Simulation summary

| compound | case | method | remark | result |
|---|---|---|---|---|
| amorphous Ga-Zn-O with Ga:Zn = 2:1 | O atom (bonded to 2 Ga and 1 Zn; 3.31 Å from the defect) at interstitial H (charge -1; as a hydroxyl; nearest metals Ga at 2.4 Å, Zn at 2.4 Å, Ga at 2.7 Å, Ga at 2.9 Å and Ga at 2.9 Å) | LAK on r²SCAN geometries | such values missed their lab check; a learned potential made the glass; metals trap two of the electrons, and in HSE06 such forms are almost never as stable as charge +1; includes a lasting rearrangement of the glass | NQCC C_Q for ¹⁷O 5.36 MHz |
| amorphous Ga2O3 | O atom (bonded to 3 Ga; 2.89 Å from the defect) at interstitial H (charge -1; as H on metal; nearest metals Ga at 1.6 Å, Ga at 2.8 Å, Ga at 2.9 Å, Ga at 3.0 Å and Ga at 3.2 Å) | LAK on r²SCAN geometries | such values missed their lab check; a learned potential made the glass; usually not the lowest form at this charge | NQCC C_Q for ¹⁷O 4.46 MHz |
| amorphous In-Ga-Zn oxide (In:Ga:Zn = 4:1:1) | O atom (bonded to 3 In and 1 Zn at 1.86 to 2.36 Å), defect-free, quenched sample 2 | LAK on r²SCAN geometries | such values missed their lab check; a learned potential made the glass | NQCC C_Q for ¹⁷O 1.38 MHz |
| amorphous In-Ga-O with In:Ga = 1:1 | O atom (bonded to 1 In and 2 Ga at 1.90 to 2.24 Å), defect-free, quenched sample 1 | LAK on r²SCAN geometries | such values missed their lab check; a learned potential made the glass | NQCC C_Q for ¹⁷O 5.57 MHz |
| amorphous Ga-Zn-O with Ga:Zn = 1:5 | O atom (bonded to 4 Zn; 3.21 Å from the defect) at an O vacancy (charge +2; the missing O was bonded to 4 Zn; nearest metals Zn at 2.4 Å, Zn at 2.5 Å, Zn at 2.5 Å, Zn at 2.7 Å and Zn at 3.6 Å) | LAK on r²SCAN geometries | such values missed their lab check; a learned potential made the glass | NQCC C_Q for ¹⁷O -2.39 MHz |
| InGaZnO4 quenched into the amorphous state at 270 K ps⁻¹ | O atom (bonded to 3 In and 1 Zn at 2.10 to 2.27 Å), defect-free, quenched sample 1 | DFT-r2SCAN | such values missed their lab check; a learned potential made the glass | NQCC C_Q for ¹⁷O -3.26 MHz; η (EFG) 0.81 |
| non-crystalline In–Ga–Zn oxide with [In]:[Ga]:[Zn] = 1:3:6 | O atom (bonded to 1 In, 1 Ga and 2 Zn; 2.84 Å from the defect) at an O vacancy holding one H (charge -1; as H on metal; the missing O was bonded to 1 In, 1 Ga and 2 Zn; nearest metals Ga at 1.9 Å, Zn at 2.0 Å, Zn at 2.3 Å, In at 2.9 Å and Zn at 3.5 Å) | DFT-r2SCAN | such values missed their lab check; a learned potential made the glass; it may ionize in a larger cell; metals trap two of the electrons, and in HSE06 such forms are almost never as stable as charge +1 | NQCC C_Q for ¹⁷O -1.83 MHz; η (EFG) 0.69 |
| non-crystalline In–Ga–Zn oxide with [In]:[Ga]:[Zn] = 3:1:1 | O atom (neighbours Ga at 1.84 Å (which has 5 O), Zn at 1.97 Å (5 O), In at 2.17 Å (6 O), In at 2.20 Å (4 O); 3.68 Å from the defect) at an O vacancy holding one H (charge -1; as H on metal; the missing O was bonded to 3 In; nearest metals In at 1.8 Å, In at 1.9 Å, In at 2.1 Å, Ga at 3.5 Å and In at 3.7 Å) | HSE06 on r²SCAN geometries | such values missed their lab check; a learned potential made the glass; it may ionize in a larger cell; metals trap two of the electrons, and in HSE06 such forms are almost never as stable as charge +1 | NQCC C_Q for ¹⁷O -2.04 MHz; η (EFG) 0.52 |
| amorphous In-Ga-O with In:Ga = 1:5 | O atom (bonded to 4 Ga; to 3 Ga without the defect; 3.50 Å from the defect) at an O vacancy holding one H (charge -1; as H on metal; the missing O was bonded to 3 Ga; nearest metals Ga at 1.6 Å, In at 1.8 Å, Ga at 2.1 Å, Ga at 3.1 Å and Ga at 3.4 Å) | HSE06 on r²SCAN geometries | such values missed their lab check; a learned potential made the glass; metals trap two of the electrons, and in HSE06 such forms are almost never as stable as charge +1 | NQCC C_Q for ¹⁷O 2.64 MHz |
| non-crystalline In–Ga–Zn oxide with [In]:[Ga]:[Zn] = 1:2:1 | O atom (bonded to 1 In and 2 Ga; 2.61 Å from the defect) at an O vacancy holding one H (charge -1; as H on metal; the missing O was bonded to 1 In, 2 Ga and 1 Zn; nearest metals Ga at 1.8 Å, In at 2.0 Å, In at 2.2 Å, Zn at 2.5 Å and In at 3.2 Å) | HSE06 on r²SCAN geometries | such values missed their lab check; a learned potential made the glass; the structure isn't a minimum in HSE06; metals trap two of the electrons, and in HSE06 such forms are almost never as stable as charge +1 | NQCC C_Q for ¹⁷O 6.48 MHz |
| non-crystalline In–Ga–Zn oxide with [In]:[Ga]:[Zn] = 2:1:1 | O atom (bonded to 2 In and 1 Zn; 3.47 Å from the defect) at an O vacancy holding one H (charge -1; as H on metal; the missing O was bonded to 1 In, 1 Ga and 2 Zn; nearest metals In at 1.8 Å, Zn at 2.0 Å, Zn at 2.3 Å, Ga at 2.7 Å and Ga at 3.5 Å) | LAK on r²SCAN geometries | such values missed their lab check; a learned potential made the glass; it may ionize in a larger cell; metals trap two of the electrons, and in HSE06 such forms are almost never as stable as charge +1 | NQCC C_Q for ¹⁷O 4.04 MHz |
| non-crystalline In–Ga–Zn oxide with [In]:[Ga]:[Zn] = 5:1:3 | O atom (bonded to 1 In and 3 Zn; 3.05 Å from the defect) at an O vacancy holding one H (charge +1; as H on metal; the missing O was bonded to 2 In, 1 Ga and 1 Zn; nearest metals Ga at 2.0 Å, In at 2.3 Å, In at 2.5 Å, Zn at 2.5 Å and In at 3.4 Å) | HSE06 on r²SCAN geometries | such values missed their lab check; a learned potential made the glass | NQCC C_Q for ¹⁷O 1.51 MHz |
| amorphous-phase In2O3 | O atom (bonded to 3 In; 3.85 Å from the defect) at an O vacancy holding one H (charge +1; as H on metal; the missing O was bonded to 3 In; nearest metals In at 1.9 Å, In at 2.0 Å, In at 2.9 Å, In at 3.6 Å and In at 3.7 Å) | HSE06 on r²SCAN geometries | such values missed their lab check; a learned potential made the glass | NQCC C_Q for ¹⁷O 5.24 MHz |
| non-crystalline In–Ga–Zn oxide with [In]:[Ga]:[Zn] = 3:1:2 | O atom (bonded to 2 In and 1 Ga; 3.69 Å from the defect) at an O vacancy (charge +2; the missing O was bonded to 2 In and 2 Zn; nearest metals Zn at 2.1 Å, In at 2.4 Å, In at 2.5 Å, Zn at 2.5 Å and In at 3.2 Å) | DFT-r2SCAN | such values missed their lab check; a learned potential made the glass | NQCC C_Q for ¹⁷O 5.51 MHz; η (EFG) 0.51 |
| non-crystalline In–Ga–Zn oxide with [In]:[Ga]:[Zn] = 2:1:2 | O atom (bonded to 1 In, 1 Ga and 2 Zn at 1.97 to 2.12 Å), defect-free, quenched sample 4 | HSE06 on r²SCAN geometries | such values missed their lab check; a learned potential made the glass | NQCC C_Q for ¹⁷O 2.27 MHz |
| non-crystalline In–Ga–Zn oxide with [In]:[Ga]:[Zn] = 10:1:1 | O atom (bonded to 4 In at 2.19 to 2.30 Å), defect-free, quenched sample 3 | LAK on r²SCAN geometries | such values missed their lab check; a learned potential made the glass | NQCC C_Q for ¹⁷O 2.57 MHz |
| non-crystalline In–Ga–Zn oxide with [In]:[Ga]:[Zn] = 1:1:2 | O atom (bonded to 1 In, 2 Ga and 1 Zn; 3.45 Å from the defect) at interstitial H (charge +1; as a hydroxyl; nearest metals Ga at 2.5 Å, Zn at 2.6 Å, Zn at 2.6 Å, Ga at 2.7 Å and In at 2.7 Å) | HSE06 on r²SCAN geometries | such values missed their lab check; a learned potential made the glass | NQCC C_Q for ¹⁷O 3.46 MHz |
| non-crystalline In–Ga–Zn oxide with [In]:[Ga]:[Zn] = 4:2:3 | O atom (bonded to 3 In and 1 Zn; 3.35 Å from the defect) at interstitial H (charge -1; as a hydroxyl; nearest metals In at 2.6 Å, In at 2.8 Å, Zn at 2.8 Å, In at 2.9 Å and Zn at 3.0 Å) | LAK on r²SCAN geometries | such values missed their lab check; a learned potential made the glass; it may ionize in a larger cell; metals trap two of the electrons, and in HSE06 such forms are almost never as stable as charge +1 | NQCC C_Q for ¹⁷O 2.41 MHz |
| amorphous Ga-Zn oxide (Ga:Zn = 5:1) | O atom (bonded to 3 Ga; 3.21 Å from the defect) at an O vacancy (charge 0; the missing O was bonded to 3 Ga; nearest metals Ga at 1.6 Å, Ga at 1.6 Å, Ga at 2.3 Å, Ga at 3.3 Å and Ga at 3.7 Å) | HSE06 on r²SCAN geometries | such values missed their lab check; a learned potential made the glass | NQCC C_Q for ¹⁷O 4.57 MHz |
| amorphous In-Zn-O with In:Zn = 1:3 | O atom (bonded to 4 Zn; 2.69 Å from the defect) at interstitial H (charge -1; as H on metal; nearest metals Zn at 1.7 Å, Zn at 1.7 Å, Zn at 2.6 Å, In at 3.0 Å and Zn at 3.1 Å) | LAK on r²SCAN geometries | such values missed their lab check; a learned potential made the glass; usually not the lowest form at this charge; includes a lasting rearrangement of the glass; the sign means little, as η is near 1 | NQCC C_Q for ¹⁷O -2.13 MHz |
| amorphous In-Zn-O with In:Zn = 2:1 | O atom (bonded to 3 In at 2.07 to 2.11 Å), defect-free, quenched sample 2 | LAK on r²SCAN geometries | such values missed their lab check; a learned potential made the glass | NQCC C_Q for ¹⁷O 2.42 MHz |
| amorphous Ga-Zn-O with Ga:Zn = 1:1 | O atom (bonded to 2 Ga and 1 Zn; 3.32 Å from the defect) at an O vacancy (charge 0; the missing O was bonded to 1 Ga and 3 Zn; nearest metals Zn at 1.5 Å, Ga at 1.7 Å, Zn at 1.8 Å, Zn at 2.5 Å and Ga at 3.3 Å) | DFT-r2SCAN | such values missed their lab check; a learned potential made the glass; the sign means little, as η is near 1 | NQCC C_Q for ¹⁷O 4.65 MHz; η (EFG) 0.99 |
| amorphous Ga-Zn-O with Ga:Zn = 1:2 | O atom (bonded to 4 Zn; 3.75 Å from the defect) at interstitial H (charge +1; as a hydroxyl; nearest metals Zn at 2.3 Å, Zn at 2.4 Å, Ga at 2.5 Å, Zn at 2.5 Å and Zn at 2.6 Å) | HSE06 on r²SCAN geometries | such values missed their lab check; a learned potential made the glass | NQCC C_Q for ¹⁷O 4.86 MHz |
| non-crystalline In–Ga–Zn oxide with [In]:[Ga]:[Zn] = 2:3:1 | O atom (bonded to 2 Ga and 1 Zn at 1.83 to 1.98 Å), defect-free, quenched sample 2 | LAK on r²SCAN geometries | such values missed their lab check; a learned potential made the glass | NQCC C_Q for ¹⁷O 4.91 MHz |